Relaxed structures from a DFT study of F on C's site next to Sc on Si's site in SiC (P63mc)

They can include metastable forms and reference structures, such as a clean host or a free molecule. Learned potentials proposed many of the starting structures, and made any amorphous part.

A periodic cell (C199FScSi199, charge +2), relaxed in r2SCAN:
400
Lattice="15.3894 0 0 -7.6947 13.3276 0 0 0 20.1543" pbc="T T T"
Si 7.695 2.666 -0.002
Si 6.156 5.332 -0.002
Si 9.232 5.331 -0.001
Si 7.694 7.997 -0.001
Si 6.155 10.661 -0.001
C 0 -0.001 1.888
C 3.078 -0.001 1.886
C 6.155 0 1.889
C 9.232 0 1.887
C 12.311 0 1.891
C 1.539 2.665 1.888
C 4.618 2.667 1.888
C 7.694 2.666 1.888
C 10.772 2.666 1.89
C 13.849 2.665 1.888
C -3.08 5.332 1.888
C -0.001 5.333 1.888
C 3.08 5.333 1.887
C 6.156 5.332 1.889
C 9.232 5.332 1.889
C -4.618 7.997 1.887
C -1.541 7.999 1.885
C 1.54 7.999 1.887
C 4.617 7.997 1.889
C 7.694 7.997 1.889
C -6.156 10.661 1.888
C -3.079 10.663 1.888
C -0.001 10.663 1.888
C 3.078 10.662 1.888
C 6.155 10.661 1.889
Si -0.003 1.774 2.502
Si 3.083 1.774 2.502
Si 6.157 1.776 2.514
Si 9.23 1.775 2.514
Si 12.308 1.776 2.51
Si -1.543 4.443 2.502
Si 1.543 4.446 2.498
Si 4.619 4.444 2.513
Si 7.694 4.443 2.516
Si 10.769 4.444 2.514
Si -3.08 7.112 2.511
Si -0.001 7.117 2.501
Si 3.079 7.111 2.513
Si 6.156 7.109 2.517
Si 9.232 7.109 2.516
Si -4.617 9.774 2.515
Si -1.54 9.777 2.514
Si 1.538 9.777 2.514
Si 4.616 9.774 2.516
Si 7.694 9.773 2.516
Si -6.154 12.436 2.511
Si -3.077 12.438 2.514
Si -0.001 12.439 2.515
Si 3.074 12.438 2.513
Si 6.154 12.436 2.514
C -0.002 1.776 4.413
C 3.087 1.772 4.407
C 6.155 1.776 4.413
C 9.229 1.775 4.409
C 12.306 1.775 4.42
C -1.541 4.443 4.413
C 1.541 4.446 4.404
C 4.617 4.443 4.415
C 7.694 4.442 4.415
C 10.771 4.443 4.412
C -3.079 7.113 4.408
C -0.001 7.123 4.404
C 3.077 7.109 4.414
C 6.155 7.109 4.415
C 9.233 7.108 4.414
C -4.617 9.774 4.412
C -1.54 9.776 4.413
C 1.537 9.776 4.412
C 4.616 9.774 4.415
C 7.694 9.774 4.414
C -6.153 12.437 4.408
C -3.078 12.439 4.414
C -0.002 12.439 4.414
C 3.073 12.438 4.409
C 6.155 12.438 4.412
Si 6.156 -0.001 5.034
Si 9.231 -0.001 5.034
Si 1.556 2.659 4.972
Si 4.625 2.667 5.029
Si 7.694 2.665 5.033
Si 10.758 2.667 5.03
Si 13.837 2.659 4.996
Si 3.086 5.337 5.026
Si 6.159 5.334 5.034
Si 9.231 5.333 5.036
Si 12.3 5.342 5.024
Si 0.001 5.356 4.971
Si -1.546 8.005 5.029
Si 1.543 8.006 5.028
Si 4.62 7.999 5.034
Si 7.695 7.997 5.036
Si 10.769 7.999 5.032
Si -3.08 10.662 5.032
Si -0.001 10.664 5.034
Si 3.076 10.663 5.033
Si 6.155 10.659 5.036
Si 9.233 10.658 5.032
Si -4.615 13.319 5.028
Si 4.609 13.316 5.029
Si 7.698 13.313 5.023
C 3.076 0.002 6.926
C 6.154 -0.001 6.926
C 9.23 -0.001 6.925
C 1.552 2.663 6.916
C 4.615 2.664 6.925
C 7.689 2.663 6.924
C 10.759 2.66 6.911
C -3.083 5.345 6.912
C 3.079 5.332 6.931
C 6.155 5.331 6.927
C 9.232 5.331 6.929
C 0.003 5.353 6.907
C -4.618 8 6.923
C -1.539 7.998 6.925
C 1.537 7.999 6.923
C 4.616 7.997 6.927
C 7.694 7.997 6.927
C -6.154 10.659 6.923
C -3.079 10.663 6.925
C -0.002 10.663 6.926
C 3.073 10.66 6.923
C 6.154 10.662 6.929
C -7.685 13.317 6.911
C 4.604 13.319 6.91
C 13.842 2.661 6.995
Si 0.009 3.568 7.144
Si 1.535 0.871 7.534
Si 3.098 3.562 7.541
Si -1.559 6.23 7.539
Si 1.557 6.238 7.543
Si 13.846 0.81 7.558
Si 4.621 0.885 7.552
Si 7.694 0.887 7.557
Si 10.767 0.886 7.556
Si 6.16 3.556 7.552
Si 9.222 3.553 7.561
Si 12.244 3.589 7.559
Si 4.627 6.226 7.557
Si 7.695 6.222 7.558
Si 10.761 6.231 7.559
Si -3.084 8.888 7.553
Si -0.002 8.892 7.554
Si 3.08 8.89 7.554
Si 6.157 8.884 7.558
Si 9.232 8.884 7.557
Si -4.619 11.544 7.551
Si 4.609 11.542 7.561
Si 7.698 11.534 7.559
Si -1.54 11.551 7.556
Si 1.537 11.551 7.557
C 13.844 0.695 9.391
C 1.514 0.898 9.442
C 3.098 3.562 9.448
C 6.157 3.559 9.45
C 12.151 3.639 9.395
C -1.539 6.207 9.445
C 1.559 6.246 9.448
C 4.617 0.886 9.454
C 7.69 0.887 9.454
C 10.769 0.886 9.45
C 9.2 3.552 9.455
F 0.203 3.868 9.481
C 4.618 6.22 9.454
C 7.691 6.221 9.453
C 10.757 6.249 9.454
C -3.083 8.887 9.451
C -0.002 8.887 9.453
C 3.082 8.885 9.45
C 6.156 8.88 9.453
C 9.232 8.883 9.453
C -4.621 11.545 9.45
C -1.541 11.55 9.453
C 1.535 11.548 9.454
C 4.597 11.521 9.455
C 7.713 11.519 9.455
Sc -1.458 2.702 9.948
Si 4.67 2.654 10.088
Si 7.689 2.661 10.083
Si 10.741 2.668 10.077
Si 3.097 5.35 10.096
Si 6.162 5.336 10.082
Si 9.226 5.331 10.079
Si 12.265 5.338 10.086
Si -1.549 8.026 10.085
Si 1.553 8.041 10.085
Si 4.621 8.001 10.081
Si 7.694 7.996 10.08
Si 10.761 8.006 10.084
Si 9.235 10.644 10.085
Si -3.073 10.663 10.082
Si -0.001 10.67 10.081
Si 3.07 10.658 10.082
Si 6.15 10.653 10.079
Si -4.587 13.295 10.09
Si -1.53 13.321 10.082
Si 1.537 13.326 10.079
Si 4.602 13.296 10.076
Si 7.669 13.274 10.089
Si 1.862 2.497 10.212
Si 0.024 5.598 10.163
C 9.233 0 11.967
C 1.537 2.667 11.98
C 4.622 2.663 11.971
C 7.693 2.664 11.969
C 10.771 2.665 11.967
C -3.081 5.334 11.969
C 0.002 5.329 11.968
C 3.083 5.334 11.969
C 6.157 5.331 11.967
C 9.233 5.331 11.966
C -4.618 7.999 11.97
C -1.541 7.997 11.968
C 1.539 8.001 11.97
C 4.617 7.997 11.967
C 7.695 7.996 11.967
C -6.153 10.658 11.97
C -3.079 10.661 11.967
C -0.001 10.662 11.968
C 3.075 10.661 11.969
C 6.155 10.66 11.966
C -4.616 13.324 11.97
C -1.539 13.326 11.969
C 4.615 13.325 11.967
C 7.696 13.321 11.97
C -1.532 2.668 12.08
Si -0.025 1.76 12.626
Si 3.113 1.755 12.635
Si 6.168 1.772 12.609
Si 9.236 1.776 12.602
Si 12.313 1.778 12.607
Si -1.559 4.431 12.622
Si 4.629 4.445 12.608
Si 7.698 4.442 12.602
Si 10.768 4.439 12.603
Si 1.556 4.458 12.612
Si -3.085 7.109 12.606
Si -0.001 7.136 12.623
Si 3.084 7.119 12.607
Si 6.158 7.11 12.602
Si 9.232 7.107 12.602
Si -4.618 9.771 12.606
Si -1.539 9.779 12.605
Si 1.54 9.783 12.607
Si 4.616 9.776 12.602
Si 7.693 9.771 12.602
Si -6.16 12.428 12.608
Si -3.069 12.431 12.607
Si 0.004 12.44 12.603
Si 3.078 12.44 12.602
Si 6.148 12.434 12.604
C 0.013 1.769 14.511
C 3.08 1.776 14.506
C 6.156 1.776 14.498
C 9.232 1.776 14.495
C 12.302 1.771 14.506
C 1.537 4.441 14.492
C 4.617 4.442 14.495
C 7.695 4.442 14.494
C 10.774 4.442 14.496
C -1.538 4.457 14.509
C -3.079 7.11 14.496
C 0.001 7.11 14.5
C 3.078 7.108 14.495
C 6.156 7.108 14.493
C 9.233 7.108 14.494
C -4.617 9.773 14.497
C -1.539 9.774 14.495
C 1.538 9.774 14.497
C 4.616 9.774 14.494
C 7.694 9.773 14.494
C -6.154 12.436 14.497
C -3.078 12.438 14.496
C 0 12.439 14.495
C 3.076 12.438 14.495
C 6.156 12.439 14.496
Si 9.234 0 15.12
Si 12.308 -0.001 15.124
Si 1.538 2.663 15.13
Si 4.625 2.668 15.126
Si 7.698 2.666 15.121
Si 10.77 2.663 15.123
Si 13.847 2.664 15.114
Si -3.082 5.335 15.126
Si -0.003 5.334 15.129
Si 3.081 5.333 15.122
Si 6.16 5.333 15.12
Si 9.234 5.331 15.12
Si -1.544 7.999 15.123
Si 1.542 8.001 15.124
Si 4.62 7.999 15.12
Si 7.695 7.996 15.119
Si 10.77 7.997 15.121
Si -3.079 10.66 15.122
Si 0 10.664 15.121
Si 3.079 10.664 15.12
Si 6.156 10.662 15.12
Si 9.233 10.658 15.121
Si -4.617 13.319 15.126
Si -1.537 13.326 15.122
Si 7.696 13.321 15.128
C 3.078 0 17.009
C 6.156 0 17.007
C 9.233 0 17.007
C -1.539 2.666 17.005
C 1.541 2.667 17.011
C 4.617 2.666 17.009
C 7.695 2.666 17.007
C 10.771 2.666 17.01
C -3.08 5.332 17.01
C 0.002 5.332 17.01
C 3.078 5.331 17.006
C 6.156 5.331 17.006
C 9.233 5.331 17.007
C -4.618 7.996 17.007
C -1.539 7.997 17.007
C 1.539 7.997 17.007
C 4.617 7.997 17.006
C 7.694 7.996 17.006
C -6.156 10.661 17.007
C -3.078 10.662 17.007
C 0 10.662 17.007
C 3.078 10.662 17.007
C 6.155 10.661 17.007
C 4.616 13.326 17.01
C 7.695 13.325 17.011
Si 1.538 0.887 17.638
Si 4.618 0.888 17.638
Si 7.695 0.889 17.637
Si 10.772 0.889 17.637
Si 13.849 0.888 17.636
Si -0.002 3.554 17.637
Si 3.079 3.555 17.639
Si 6.158 3.555 17.638
Si 9.233 3.555 17.638
Si 12.31 3.553 17.636
Si -1.541 6.22 17.637
Si 1.54 6.221 17.638
Si 4.619 6.221 17.636
Si 7.695 6.22 17.637
Si 10.77 6.22 17.638
Si -3.08 8.885 17.637
Si 0 8.887 17.637
Si 3.079 8.886 17.637
Si 6.156 8.885 17.637
Si 9.233 8.884 17.637
Si -4.618 11.548 17.638
Si 7.694 11.548 17.639
Si -1.539 11.551 17.638
Si 1.539 11.551 17.637
Si 4.617 11.55 17.638
C 1.539 0.888 19.532
C 4.617 0.889 19.531
C 7.694 0.889 19.532
C 10.772 0.889 19.533
C 13.85 0.889 19.532
C -0.001 3.554 19.532
C 3.078 3.555 19.532
C 6.156 3.555 19.532
C 9.233 3.555 19.533
C 12.311 3.554 19.532
C -1.54 6.22 19.531
C 1.54 6.22 19.532
C 4.617 6.22 19.531
C 7.694 6.22 19.532
C 10.771 6.22 19.533
C -3.079 8.886 19.531
C 0 8.886 19.531
C 3.078 8.885 19.531
C 6.155 8.885 19.532
C 9.233 8.885 19.531
C 7.694 11.549 19.533
C -4.618 11.55 19.531
C -1.539 11.551 19.532
C 1.539 11.551 19.531
C 4.617 11.55 19.533
Si 3.079 -0.001 20.149
Si 1.539 2.665 20.147
Si 13.848 2.665 20.147
Si -0.001 5.333 20.147
Si 3.08 5.333 20.149
Si 12.309 5.332 20.149
Si -1.54 7.999 20.149
Si 1.54 7.999 20.15
Si 7.694 13.326 20.15
Si 6.156 0 20.152
Si 9.233 0 20.152
Si 12.31 0 20.152
Si 4.619 2.666 20.15
Si 10.771 2.665 20.152
Si -4.619 7.997 20.152
Si 4.617 7.997 20.152
Si -3.078 10.662 20.152
Si 0 10.663 20.152
Si 3.078 10.662 20.152
Si 9.233 10.661 20.152

A periodic cell (C199FScSi199, charge +1, net moment 1 μB), relaxed in r2SCAN:
400
Lattice="15.3894 0 0 -7.6947 13.3276 0 0 0 20.1543" pbc="T T T"
Si 6.155 0 -0.001
Si 4.618 2.667 -0.001
Si 3.079 5.332 -0.001
Si 6.156 5.332 0
Si 9.232 5.331 -0.002
Si 1.54 7.998 -0.001
Si 4.617 7.997 0
Si 7.694 7.997 -0.001
Si 10.77 7.997 -0.001
Si -3.079 10.662 0
Si -0.001 10.663 -0.001
Si 6.154 10.662 -0.002
Si 9.232 10.661 -0.001
C 6.152 -0.001 1.889
C 1.536 2.664 1.887
C 4.615 2.666 1.888
C 7.69 2.665 1.886
C 10.765 2.665 1.882
C 13.844 2.663 1.884
C -0.003 5.33 1.887
C 3.077 5.331 1.888
C 6.153 5.331 1.89
C 9.23 5.331 1.888
C 12.307 5.331 1.886
C -1.542 7.997 1.886
C 1.538 7.996 1.888
C 4.615 7.996 1.89
C 7.692 7.996 1.889
C 10.769 7.996 1.888
C -3.08 10.661 1.89
C -0.003 10.661 1.889
C 3.075 10.659 1.886
C 6.153 10.66 1.888
C 9.231 10.66 1.888
C -4.619 13.325 1.886
C 1.534 13.325 1.884
C 4.612 13.323 1.882
C 7.692 13.325 1.886
Si -0.006 1.774 2.508
Si 3.078 1.773 2.508
Si 6.153 1.776 2.516
Si 9.226 1.774 2.511
Si 12.3 1.771 2.502
Si -1.545 4.44 2.508
Si 1.538 4.443 2.508
Si 4.615 4.442 2.517
Si 7.692 4.442 2.517
Si 10.767 4.441 2.513
Si -3.082 7.109 2.512
Si -0.004 7.111 2.508
Si 3.076 7.108 2.517
Si 6.154 7.108 2.519
Si 9.23 7.107 2.517
Si -4.62 9.773 2.517
Si -1.542 9.773 2.517
Si 1.536 9.773 2.516
Si 4.614 9.773 2.517
Si 7.692 9.772 2.517
Si -6.157 12.436 2.512
Si -3.081 12.438 2.517
Si -0.004 12.438 2.516
Si 3.071 12.435 2.511
Si 6.151 12.436 2.513
C -0.01 1.774 4.409
C 3.079 1.771 4.404
C 6.149 1.774 4.413
C 9.22 1.771 4.404
C 12.289 1.764 4.393
C -1.547 4.437 4.409
C 1.537 4.442 4.406
C 4.613 4.441 4.417
C 7.69 4.441 4.415
C 10.767 4.44 4.409
C -3.082 7.11 4.407
C -0.005 7.113 4.404
C 3.074 7.106 4.417
C 6.153 7.107 4.416
C 9.23 7.107 4.414
C -4.62 9.772 4.413
C -1.544 9.772 4.415
C 1.533 9.77 4.413
C 4.612 9.772 4.415
C 7.691 9.772 4.414
C -6.157 12.436 4.407
C -3.083 12.437 4.415
C -0.008 12.435 4.413
C 3.065 12.431 4.404
C 6.15 12.436 4.409
Si 13.819 2.648 5.001
Si 1.541 2.659 4.999
Si 4.614 2.663 5.031
Si 7.687 2.663 5.033
Si 10.753 2.659 5.02
Si -0.005 5.337 4.999
Si 3.076 5.331 5.033
Si 6.154 5.331 5.036
Si 9.229 5.33 5.036
Si 12.303 5.336 5.023
Si -1.546 7.996 5.032
Si 1.535 7.997 5.031
Si 4.615 7.996 5.036
Si 7.692 7.996 5.036
Si 10.768 7.997 5.033
Si -3.083 10.66 5.035
Si -0.005 10.66 5.035
Si 3.071 10.658 5.033
Si 6.152 10.66 5.036
Si 9.231 10.659 5.033
Si -4.621 13.323 5.032
Si -1.544 13.325 5.035
Si 1.53 13.323 5.031
Si 4.601 13.316 5.02
Si 7.694 13.319 5.023
C 3.071 0.001 6.93
C 13.782 2.627 6.908
C 1.546 2.658 6.901
C 4.609 2.663 6.926
C 7.681 2.662 6.922
C 10.741 2.654 6.901
C -3.083 5.342 6.91
C -0.003 5.342 6.901
C 3.073 5.329 6.936
C 6.152 5.33 6.928
C 9.23 5.329 6.928
C -1.542 7.991 6.93
C 1.532 7.992 6.926
C 4.613 7.995 6.928
C 7.692 7.996 6.927
C 10.769 7.998 6.924
C -3.082 10.661 6.928
C -0.006 10.658 6.927
C 3.067 10.654 6.922
C 6.152 10.661 6.928
C 9.233 10.659 6.924
C -7.688 13.318 6.91
C -1.546 13.325 6.927
C 1.528 13.322 6.922
C 4.59 13.307 6.901
Si -0.041 3.531 7.303
Si 13.83 0.816 7.535
Si 1.53 0.889 7.54
Si 10.761 0.883 7.548
Si 3.079 3.552 7.545
Si 12.237 3.574 7.535
Si -1.544 6.213 7.54
Si 1.537 6.223 7.545
Si 4.614 0.885 7.555
Si 7.688 0.886 7.555
Si 9.216 3.55 7.556
Si 6.152 3.553 7.553
Si 4.62 6.222 7.558
Si 7.694 6.22 7.557
Si 10.765 6.226 7.557
Si -3.084 8.883 7.554
Si -0.005 8.886 7.555
Si 3.075 8.884 7.553
Si 6.155 8.885 7.557
Si 9.232 8.885 7.557
Si -4.622 11.548 7.554
Si -1.543 11.549 7.556
Si 1.533 11.548 7.555
Si 4.604 11.539 7.556
Si 7.696 11.542 7.557
C 13.844 0.702 9.376
C 10.767 0.886 9.444
C 12.146 3.642 9.376
C 1.513 0.925 9.456
C 4.617 0.889 9.456
C 7.69 0.887 9.453
C 3.113 3.564 9.456
C 6.159 3.559 9.452
C 9.201 3.552 9.451
C -1.521 6.18 9.456
C 1.564 6.245 9.456
C 4.624 6.224 9.455
C 7.695 6.223 9.453
C 10.762 6.25 9.454
C -3.078 8.882 9.453
C 0 8.886 9.456
C 3.084 8.887 9.452
C 6.159 8.884 9.453
C 9.235 8.886 9.453
C 1.535 11.548 9.453
C 4.598 11.524 9.451
C 7.715 11.527 9.454
C -4.62 11.553 9.453
C -1.541 11.55 9.454
Sc -1.42 2.735 9.827
F 0.414 3.794 9.915
Si 9.233 0 10.074
Si 4.664 2.66 10.087
Si 7.691 2.663 10.08
Si 10.749 2.67 10.066
Si 3.108 5.349 10.097
Si 6.165 5.335 10.081
Si 9.23 5.331 10.075
Si 12.269 5.33 10.082
Si -1.542 8.019 10.09
Si 1.557 8.041 10.087
Si 4.625 8.004 10.081
Si 7.697 7.999 10.078
Si 10.763 8.005 10.083
Si -3.074 10.665 10.082
Si -0.001 10.67 10.081
Si 3.073 10.661 10.08
Si 6.153 10.661 10.075
Si 9.236 10.651 10.083
Si -4.6 13.315 10.09
Si -1.533 13.324 10.081
Si 4.608 13.306 10.066
Si 7.672 13.292 10.082
Si 1.805 2.567 10.217
Si 0.047 5.612 10.217
C 0.006 0 11.968
C 3.083 0.001 11.974
C 6.159 0.001 11.969
C 9.238 0.003 11.964
C 12.318 0.005 11.958
C -1.508 2.684 12.029
C 1.577 2.66 12.019
C 4.63 2.665 11.976
C 7.7 2.666 11.968
C 10.78 2.67 11.958
C -3.076 5.337 11.968
C 3.089 5.338 11.976
C 6.162 5.334 11.968
C 9.237 5.334 11.965
C 0.014 5.367 12.019
C -4.614 8.002 11.97
C -1.536 8.002 11.974
C 1.544 8.009 11.976
C 4.621 8.002 11.968
C 7.698 7.999 11.966
C -6.151 10.663 11.97
C -3.076 10.664 11.968
C 0.002 10.666 11.969
C 3.081 10.668 11.968
C 6.159 10.665 11.965
Si -0.011 1.775 12.614
Si 3.117 1.76 12.647
Si 6.173 1.776 12.607
Si 9.246 1.78 12.596
Si 12.339 1.793 12.58
Si -1.547 4.435 12.614
Si 4.633 4.445 12.609
Si 7.703 4.443 12.599
Si 10.775 4.441 12.597
Si 1.566 4.459 12.633
Si -3.081 7.11 12.605
Si 3.088 7.122 12.609
Si 6.162 7.112 12.601
Si 9.236 7.11 12.599
Si 0.005 7.151 12.647
Si -4.616 9.775 12.605
Si -1.538 9.784 12.605
Si 1.546 9.79 12.607
Si 4.621 9.781 12.599
Si 7.697 9.776 12.599
Si -6.156 12.436 12.605
Si -3.069 12.436 12.605
Si 0.007 12.444 12.6
Si 3.086 12.449 12.596
Si 6.155 12.443 12.597
C 0.017 1.774 14.507
C 3.092 1.775 14.519
C 6.162 1.778 14.498
C 9.238 1.78 14.491
C 12.313 1.778 14.49
C 1.544 4.446 14.509
C 4.621 4.444 14.499
C 7.699 4.445 14.493
C 10.777 4.445 14.493
C -1.534 4.459 14.507
C -3.075 7.113 14.497
C 0.005 7.122 14.519
C 3.081 7.112 14.499
C 6.159 7.11 14.494
C 9.236 7.11 14.493
C -4.614 9.776 14.497
C -1.537 9.778 14.497
C 1.543 9.78 14.498
C 4.62 9.777 14.493
C 7.697 9.776 14.493
C -6.15 12.44 14.497
C -3.074 12.44 14.497
C 0.004 12.442 14.494
C 3.082 12.443 14.491
C 6.16 12.443 14.493
Si 0.005 0 15.123
Si 6.161 0.001 15.121
Si 9.239 0.004 15.116
Si 12.314 0.007 15.114
Si -1.536 2.668 15.111
Si 1.544 2.663 15.132
Si 4.63 2.668 15.131
Si 7.703 2.668 15.118
Si 10.779 2.666 15.114
Si -3.076 5.336 15.123
Si 0 5.338 15.132
Si 3.086 5.336 15.128
Si 6.163 5.335 15.12
Si 9.238 5.333 15.117
Si -4.616 7.999 15.12
Si -1.542 8.005 15.13
Si 1.547 8.008 15.131
Si 4.623 8.002 15.12
Si 7.698 7.999 15.118
Si -6.154 10.662 15.12
Si -3.077 10.664 15.122
Si 0.003 10.667 15.121
Si 3.083 10.669 15.118
Si 6.159 10.667 15.117
Si -4.612 13.322 15.13
C 0.002 -0.001 17.009
C 3.08 -0.001 17.012
C 6.158 0.001 17.007
C 9.235 0.002 17.004
C 12.314 0.001 17.004
C -1.536 2.668 17.003
C 1.543 2.668 17.014
C 4.621 2.668 17.013
C 7.697 2.667 17.005
C 10.774 2.668 17.004
C -3.078 5.334 17.009
C 0.004 5.335 17.014
C 3.081 5.334 17.011
C 6.158 5.333 17.007
C 9.235 5.333 17.005
C -4.616 7.998 17.007
C -1.539 8 17.012
C 1.543 8 17.013
C 4.619 7.999 17.007
C 7.696 7.998 17.005
C -6.155 10.663 17.007
C -3.077 10.664 17.008
C 0.001 10.664 17.007
C 3.08 10.665 17.005
C 6.158 10.664 17.005
Si 1.54 0.888 17.64
Si 4.62 0.889 17.64
Si 7.697 0.89 17.636
Si 10.775 0.89 17.633
Si 13.851 0.89 17.634
Si 0 3.555 17.638
Si 3.081 3.556 17.642
Si 6.161 3.557 17.639
Si 9.236 3.556 17.635
Si 12.313 3.555 17.634
Si -1.54 6.221 17.64
Si 1.542 6.223 17.642
Si 4.621 6.223 17.639
Si 7.697 6.222 17.636
Si 10.772 6.221 17.637
Si -3.079 8.887 17.64
Si 0.001 8.888 17.64
Si 3.082 8.889 17.639
Si 6.158 8.887 17.636
Si 9.234 8.886 17.637
Si -4.616 11.549 17.64
Si -1.538 11.552 17.638
Si 1.541 11.553 17.635
Si 4.619 11.553 17.635
Si 7.695 11.551 17.637
C 1.539 0.888 19.533
C 4.617 0.889 19.533
C 7.693 0.889 19.53
C 10.771 0.889 19.528
C 13.85 0.888 19.529
C -0.001 3.554 19.532
C 3.078 3.555 19.534
C 6.156 3.556 19.532
C 9.232 3.555 19.529
C 12.31 3.554 19.529
C -1.54 6.22 19.533
C 1.539 6.22 19.534
C 4.618 6.221 19.533
C 7.694 6.22 19.531
C 10.771 6.22 19.532
C -3.08 8.886 19.533
C 0 8.886 19.533
C 3.079 8.885 19.532
C 6.156 8.885 19.531
C 9.232 8.885 19.531
C -4.618 11.55 19.533
C 4.616 11.549 19.529
C 7.694 11.55 19.532
C -1.54 11.551 19.532
C 1.538 11.55 19.53
Si 9.232 0 20.15
Si 10.77 2.666 20.148
Si 13.848 2.665 20.148
Si 4.615 13.326 20.148
Si 3.078 -0.001 20.152
Si 15.388 -0.001 20.151
Si 1.538 2.665 20.151
Si 7.694 2.666 20.152
Si -0.001 5.331 20.151
Si 12.309 5.331 20.151
Si -1.541 7.998 20.152
Si 3.077 10.662 20.152
